Simulation summary

VZrHf2N4 (Pmmm, #47), at the lattice parameters of Hf2ZrTiN4; PBEsol+DMFT; largest lasting moment of a d shell in the paramagnet: 2.185 μB; largest instantaneous moment of a d shell: 2.554 μB
FeB (Cmcm, #63); PBEsol+DMFT; largest lasting moment of a d shell in the paramagnet: 0.797 μB; largest instantaneous moment of a d shell: 1.841 μB; mass enhancement of the quasiparticles: 2.288
Sn2Co (I4/mcm, #140); PBEsol+DMFT; largest lasting moment of a d shell in the paramagnet: 0.187 μB; largest instantaneous moment of a d shell: 1.394 μB; mass enhancement of the quasiparticles: 1.361
AlCo2Ti (P4/mmm, #123); PBEsol+DMFT; largest lasting moment of a d shell in the paramagnet: 0.298 μB; largest instantaneous moment of a d shell: 1.599 μB; mass enhancement of the quasiparticles: 1.565